DFT results

At the r2SCAN+rVV10//rev-vdW-DF2 level, the reaction CH3NH2* → CH3NH* + H* on Ru(10-15) (remark: the same calculation in rev-vdW-DF2 missed its lab check) shows an activation energy from the adsorbed reactant of 0.89 eV and an E_TS relative to the gas-phase reactant of -0.83 eV.